surface reaction (CH3)2NNH2(ads) → N(CH3)2(ads) + NH2(ads) on NH-covered Mo(110) (10.7 NH per nm²), 1.12 nm² cell | harmonic transition-state theory on rev-vdW-DF2 (remark: this method missed its lab check on clean surfaces' barriers; any barrier to entering the layer is left out; may be too fast, as any rise to the separated fragments isn't counted; further bonds break past the saddle) | base-10 logarithm of the reaction probability per incident gas molecule at 300 °C, if not blocked by the layer: -4.3
reaction Ir(cod)(Cp)* → Ir(cyclo[CCH2CH2CHCHCH2CH2CH])(Cp)* + H* on Ir(211) precovered with 7.7 NH per nm², 1.82 nm² cell, cod: 1,5-cyclooctadiene | harmonic transition-state theory on r2SCAN+rVV10//rev-vdW-DF2 (remark: the same calculation in rev-vdW-DF2 missed its lab check on clean surfaces' barriers; any barrier to entering the layer is left out; may be too fast, as any rise to the separated fragments isn't counted) | base-10 logarithm of the reaction probability per incident gas molecule at 300 °C, if not blocked by the layer: -0.9
reaction Ru(Me-amd)2(CO)2* → Ru(Me-amd)2(CO)* + CO* on Ru(10-15) precovered with 5.9 Si per nm², 1.69 nm² cell, Me-amd: N,N'-dimethylacetamidinate | harmonic transition-state theory on optB88-vdW//rev-vdW-DF2 (remark: the same calculation in rev-vdW-DF2 missed its lab check on clean surfaces' barriers; no saddle, as the path falls straight to the products; may be too fast, as any rise to the separated fragments isn't counted) | log10 of the reaction probability per incident gas molecule at 300 °C: 0.0
reaction Rh(C2H4)2(Cp)* → Rh(C2H4)(Cp)* + C2H4* on Rh(211) precovered with 7.9 NH per nm², 1.78 nm² cell | harmonic transition-state theory on RPBE//rev-vdW-DF2 (remark: the layer rearranges into a higher form than its reference, and a lower one may exist; any barrier to entering the layer is left out; may be too fast, as any rise to the separated fragments isn't counted) | base-10 logarithm of the reaction probability per incident gas molecule at 300 °C, if not blocked by the layer: -33.2